First-principles data

In-Ga-Zn oxide (amorphous, 3:1:1 metal atomic ratio), Ga atom (bonded to 4 O; 3.86 Å from the defect) at an O vacancy (charge +2; the missing O was bonded to 2 In and 1 Ga; nearest metals Ga at 2.1 Å, In at 2.2 Å, In at 2.3 Å, In at 3.2 Å and Zn at 3.3 Å)
functional: HSE06 on r2SCAN geometries
remark: such values missed their lab check; a learned potential made the glass; includes a lasting rearrangement of the glass
quadrupole coupling C_Q of ⁷¹Ga: -18.8 MHz

In-Ga-Zn oxide (amorphous, 1:2:1 metal atomic ratio), Ga atom (neighbours O at 1.85, 1.96, 1.97 and 2.19 Å; H at 1.60 Å; nearest metal Ga at 3.04 Å; 1.6 Å from the defect) at interstitial H (charge -1; as H on metal; nearest metals Ga at 1.6 Å, Zn at 2.1 Å, In at 2.8 Å, Zn at 3.0 Å and Zn at 3.2 Å)
functional: LAK on r2SCAN geometries
remark: such values missed their lab check; a learned potential made the glass; usually not the lowest form at this charge
quadrupole coupling C_Q of ⁷¹Ga: -31.9 MHz
field-gradient asymmetry η: 0.26